Calculated properties

Within LAK on r²SCAN geometries, an O atom (bonded to 1 In and 2 Zn at 1.89 to 2.03 Å) in amorphous InGaZnO4 (a-InGaZnO4) (pristine, quenched model 4) (remark: such values missed their lab check; a learned potential made the glass) is found to have a C_Q (e²qQ/h) of ¹⁷O of 4.96 MHz.
Within r²SCAN + T-matrix, Ni on C's site in 3C-SiC (F-43m) (neutral) (remark: not checked against measurements) is found to have a frequency of resonant phonon scattering of 3.3 THz.
The band of the antisymmetric deformation of SiH3 bonded to O (2 modes per cell) at the reacting site before the step O-H* + O-SiH3* → (O)2SiH2* + H2 (earlier: SiH3(NiPr2) binds at O-H and loses NiPr2 as HNiPr2) on amorphous SiO2 surface carrying 4.1 × 10¹⁴ OH/cm² (lateral cell size 1.5 nm²) was studied in DFT (PBEsol) (remark: not checked against measurements; one small patch, and a learned potential made the glass; rough, from few k-points), where its in-plane infrared intensity Ix + Iy per cell equals 180 km/mol.
a single titanium atom on the (111) face of platinum was studied in transition-state theory on RPBE with r²SCAN+rVV10's prefactor (remark: the same calculation in r2SCAN+rVV10 missed its lab check on barriers), where its per-path rate constant for hopping in the lowest-barrier direction at 25 °C equals 5.5e+08 s⁻¹, its per-path rate constant for hopping in the lowest-barrier direction at 100 °C equals 3.3e+09 s⁻¹, its per-path rate constant for hopping in the lowest-barrier direction at 250 °C equals 2.5e+10 s⁻¹ and its per-path rate constant for hopping in the lowest-barrier direction at 400 °C equals 7.9e+10 s⁻¹.
The band of the scissor of NH2 bonded to Si (4 modes per cell) at the reacting site before the step N-H* + SiMe3(NMe2) → N-SiMe2(NMe2)* + CH4 on β-Si3N4(0001) covered with NH2 (6.0 nm⁻²) and NH (6.0 nm⁻²) (lateral cell size 1.5 nm²) was studied in DFT (PBEsol) (remark: not checked against measurements), where its out-of-plane IR intensity per cell equals 120 km/mol.
Within r2SCAN meta-GGA, the 15 O atoms (those within 4 Å of the defect) at an O vacancy holding one H (charge -1; as H on metal; the missing O was bonded to 4 Zn; nearest metals Zn at 1.4 Å, Zn at 1.6 Å, Zn at 1.8 Å, Zn at 2.2 Å and Zn at 3.6 Å) in a-GaZnO (Ga:Zn = 1:5) (remark: not checked against measurements; a learned potential made the glass; metals trap two of the electrons, and in HSE06 such forms are almost never as stable as charge +1; without the cell's charged background, about 0.2 eV higher per unit of positive charge) is found to have an average O 1s XPS binding-energy shift (initial-state approximation, referenced to the same atoms without the defect) of -0.09 eV.
Within harmonic transition-state theory on RPBE//rev-vdW-DF2, the reaction CH3NHCH2* → CH3NHCH* + H* on Si-terminated CoSi2(111) is found to have a log10 k_fwd (s⁻¹) at 200 °C of 10.4, a log10 k_fwd (s⁻¹) at 300 °C of 11.0, a log10 k_fwd (s⁻¹) at 400 °C of 11.5 and a log10 of the backward rate constant in site⁻¹ s⁻¹ at 300 °C and unit coverages of 11.4.
a parallel bilayer of boron phosphide on MoS2 in AbA Bc stacking (site letters run upward, cations lowercase and anions uppercase, layers constrained to equal in-plane lattice constants) was studied in DFT-LDA (remark: not checked against measurements), where its absolute VBM position (referenced to the vacuum above) equals -5.303 eV and its conduction band edge Ec relative to the vacuum level on the upper side equals -4.611 eV.
Within r²SCAN+rVV10//rev-vdW-DF2, CH3CH(CH3)NCHCHNC(CH)CH3(a) → CH3CH(CH3)NCCHNC(CH)CH3(a) + H(a) on CoAl(110)-Al/Co (remark: the same calculation in rev-vdW-DF2 missed its lab check; the program warned about an electronic state; the slab's lower magnetic state isn't used) is found to have an activation energy from the adsorbed reactant of 0.73 eV.
Within DD-RSH-CAM, F_Se in cristobalite-like germanium diselenide (I-42d) (remark: this method missed its lab check on levels) is found to have a luminescence band width at 300 K for capture of an electron by the defect with charge 0 of 0.47 eV.
the gas-phase reaction e + TaOF2 → TaF2 + O⁺ + 2e was studied in PBE0-D3(BJ)//ωB97X-D3(BJ) (remark: not checked against measurements; a ground state's spin is unsure), where its thermodynamic threshold energy at 0 K equals 21.63 eV.
LaRh (Cmcm) (a < c < b) was studied in DFT (PBEsol), where its lattice parameter a equals 3.931 Å, its b lattice parameter equals 11.212 Å and its c-axis lattice parameter equals 4.106 Å.
Within HSE06 on r²SCAN geometries, interstitial In in amorphous Si3N4 (in charge state +3, EF = (E_VBM + E_CBM)/2, averaged over the most favourable site per cell) (remark: not checked against measurements; a learned potential made the glass; the guest binds to a flaw of the glass in some cells) is found to have a solution energy referenced to the isolated In atom of 1.30 eV.
Within a mean-field microkinetic model on rev-vdW-DF2 (worse than guessing on published processes), thermal ALD of Ni2Si on Ni-terminated δ-Ni2Si(100) (axes b < a < c) from Ni(tmeda)Cl2, then SiHCl3, then H2 (doses: 10 Pa for 2 s then 100 Pa for 10 s then 100 Pa for 10 s, with 5 s purges, tmeda: tetramethylethylenediamine) (remark: this model missed its lab check; growth from the precursor alone may be false; the model has no sink for the precursor's carbon, so any that stays limits growth; some by-products' volatility is assumed; self-limited growth; the amount may depend on the film's assumed reach) is found to have a net per-cycle Ni growth at 400 °C of 21 atoms/nm² and a net per-cycle Si growth at 400 °C of 11 atoms/nm².
Cu3Au-type InZr3 was studied in r²SCAN + Boltzmann transport with electron-phonon scattering (remark: this method missed its lab check on Hall coefficients for a constant mean free path), where its 295 K ordinary Hall coeff. (low field, − for electrons, + for holes) equals 2.67 ×10⁻¹⁰ m³/C and its Hall mobility limited by electron-phonon scattering at T = 295 K equals 7.9 cm² V⁻¹ s⁻¹.
an unsupported 5-cation-layer (111) slab cleaved from ferroelectric o-HfO2 (Pca21) (P along [001], double-sided H2O adsorption (1 per face) with 1 H⁺ removed at P+ and re-adsorbed at P−, all per 45 Å² cell) was studied in r²SCAN+rVV10 (remark: not checked against measurements), where its effective coordination number CN_eff for cation plane 1, starting from the surface with positive polarization charge equals 6.1, its effective coordination number CN_eff for cation plane 2, starting from the surface with positive polarization charge equals 6.8, its effective coordination number CN_eff for cation plane 3, starting from the surface with positive polarization charge equals 6.8, its effective coordination number CN_eff for cation plane 4, starting from the surface with positive polarization charge equals 6.8 and its effective coordination number CN_eff for cation plane 5, starting from the surface with positive polarization charge equals 6.3.
Within ωB97M-V//PBE0-D3(BJ) in PySCF, the gas-phase reaction InMe2(tBu) → InHMe2 + Me2C=CH2 (remark: not checked against measurements) is found to have a ΔH‡ (298 K), one step of 155.2 kJ/mol.
(cyclopentadienyl)tris(dimethylamido)hafnium adsorbed on a full inhibitor layer of acetic acid (bound by AcOH → C2H3O2* + ½ H2; 7.6 per nm²), less one molecule per cell, on clean Ru(0001) (lateral cell area: 1.57 nm²) was studied in r²SCAN+rVV10, where its closest C···H contact, C of the molecule to H of an inhibitor equals 2.70 Å, its vertical distance of the precursor's Hf above the undisturbed layer's highest heavy atom equals 3.9 Å and its net charge of the adsorbed molecule by Bader charge analysis equals 0.01 e.
Within scalar-relativistic Hartree-Fock, a neutral Ti atom interacting with a neutral Xe atom in vacuum (lowest-energy state found, with respect to the isolated atoms) (remark: not checked against measurements) is found to have a pair interaction energy at an interatomic distance of 2 Å of 7.364 eV, a pair interaction energy at an interatomic distance of 2.2 Å of 4.165 eV, a pair interaction energy at an interatomic distance of 2.4 Å of 2.517 eV, a pair interaction energy at an interatomic distance of 2.6 Å of 1.640 eV, a pair interaction energy at an interatomic distance of 2.8 Å of 1.107 eV and a pair interaction energy at an interatomic distance of 3 Å of 0.779 eV.
the gas-phase electron-impact dissociative ionization RuO2(OH)2 + e⁻ → OH⁺ + RuO2(OH) + 2e⁻ was studied in r²SCAN-D4//ωB97X-D3(BJ) (remark: not checked against measurements), where its thermodynamic threshold energy at 0 K equals 16.01 eV.
tantalum mononitride (Fm-3m) (tensile loading in the [110] direction, uniaxial stress state) was studied in r2SCAN meta-GGA (remark: this method missed its lab check; in r2SCAN the structure is unstable, or nearly so, even before it's strained; earlier instabilities weren't tested), where its tensile σ_ideal (first true-stress peak) equals 9.50 GPa and its ideal strength to Young's modulus ratio equals 0.058.
Within r²SCAN+rVV10, NbF5 on clean Cu(111) (non-dissociative adsorption, θ = 1.14 nm⁻²) (remark: this method missed its lab check; counts from the monomer, though the vapour can be largely dimers) is found to have an adsorption energy (negative if bound) of -0.57 eV.
An O atom (bonded to 4 In at 2.11 to 2.50 Å) in a-In–Ga–Zn–O with cation ratio In:Ga:Zn = 1:2:1 (pristine, quenched model 4) was studied in r2SCAN meta-GGA (remark: such values missed their lab check; a learned potential made the glass), where its C_Q (e²qQ/h) of ¹⁷O equals 2.26 MHz and its EFG tensor asymmetry equals 0.65.
Mg on Ga's site next to a vacancy of O in β-Ga2O3 (C2/m) (charge -1, on the O site with 3 Ga at 1.84 to 1.94 Å and the Ga site with 6 O at 1.94 to 2.07 Å, atom: O with 2 Ga at 1.81 to 1.91 Å and 1 Mg at 1.97 Å, 2.0 Å from the defect) was studied in r²SCAN ΔSCF (remark: such values missed their lab check), where its O 1s core-level shift relative to the same site in the perfect crystal equals -0.77 eV, its O 1s core-level binding energy shift relative to the average over O sites in the perfect crystal equals -1.00 eV, its O 1s initial-state CLS vs. the equivalent site in defect-free bulk equals -0.87 eV and its screening contribution to the O 1s binding-energy shift with respect to the corresponding site in the pristine crystal equals 0.10 eV.
Within RPBE, Ir_Al in B2 ruthenium aluminide (remark: not checked against measurements) is found to have a one third of the trace of the isotropic elastic dipole tensor, Tr(P)/3 (positive if the defect expands the lattice) of 3.1 eV.
the gas-phase dissociation Co(CO)2(NO)(NH3)⁺ → Co(CO)2(NH3) + NO⁺ was studied in ωB97M-V//ωB97X-D3(BJ) (remark: not checked against measurements; far from the other functionals; spin-contaminated), where its 0 K dissociation energy equals 4.51 eV.
Within CCSD(T)//PBE0-D3(BJ), the gas-phase reaction GaH3 + HF → GaH2F + H2 (remark: not checked against measurements; the barrier from the reactants' complex may be much higher) is found to have a single-step enthalpy barrier at 298 K from separated reactants of 23.6 kJ/mol.
Within rev-vdW-DF2, MoCp2 adsorbed on Mo(321) is found to have a shortest adsorbate-surface Mo-Mo bond length of 2.46 Å, a shortest adsorbate-to-substrate C–Mo bond distance of 2.26 Å, a shortest adsorbate-to-substrate H–Mo bond distance of 2.07 Å, a d_max(C-C) within the adsorbate of 1.54 Å, a maximum Mo–C bond distance in the adsorbate of 2.64 Å and a maximum C–H bond distance in the adsorbate of 1.15 Å.
La on Zr's site in a stack of orthorhombic Hf0.5Zr0.5O2 between W(001) electrodes with 6.0 more O per nm² (depth 8.0 Å in the orthorhombic Hf0.5Zr0.5O2 film, measured from the electrode's outer plane at interface 1, site with 7 O nearest neighbors, 7.5×10¹³ cm⁻²) was studied in r2SCAN meta-GGA (remark: one site in one model), where its defect charge state with EF aligned to the electrode Fermi level equals -1 e, its Bader charge transfer from defect to electrode, in electrons gained by the electrode equals -0.40, its qB(La), the net Bader charge equals 2.15 e and its La–O bond length, the shortest bond of the La atom equals 2.24 Å.
Within HSE06 hybrid DFT, Ce_In in indium(III) nitride (remark: a further charge may be stable; this method missed its lab check) is found to have a maximum stable charge state, q_max of 1 e and a lowest value of q among the stable charge states of 0.00 e.
A Zn atom (bonded to 4 O; 3.44 Å from the defect) at an O vacancy holding one H (charge -1; as H on metal; the missing O was bonded to 1 In, 1 Ga and 2 Zn; nearest metals Zn at 1.6 Å, In at 1.6 Å, Zn at 2.1 Å, Zn at 2.4 Å and Ga at 2.9 Å) in a-In–Ga–Zn–O with cation ratio In:Ga:Zn = 1:1:4 was studied in r2SCAN meta-GGA (remark: not checked against measurements; a learned potential made the glass; it may ionize in a larger cell; metals trap two of the electrons, and in HSE06 such forms are almost never as stable as charge +1; without the cell's charged background, about 0.2 eV higher per unit of positive charge; with the core hole its sign may differ), where its initial-state contribution to the Zn 1s binding energy shift from the average over Zn atoms in the defect-free film equals 0.31 eV and its change in the atom's initial-state Zn 1s binding energy on introducing the defect equals 0.20 eV.
Within ωB97M-V/SMD//B3LYP-D4, aq. H2O2 oxidation of Si(GeH3)3-GeH3 (Si-Ge bond, SiGe cluster model) (multistep oxidation in 1 M etchant with 3 extra explicit solvent waters) (remark: this method missed its lab check) is found to have an electronic energy of the pre-reaction complex with respect to the separated reactants of -23.0 kJ/mol, a TS1 electronic energy relative to infinitely separated reactants (Si-O bond forming, 2 H transfers) of 61.8 kJ/mol, a ΔE_elec of the intermediate (adduct) vs. separated reactants of 59.8 kJ/mol, an electronic energy of the second transition state relative to the separated reactants (Ge-O forms, Si-Ge breaks and O-O breaks) of 84.4 kJ/mol and an E_elec(PC) rel. to isolated reactants of -439.9 kJ/mol.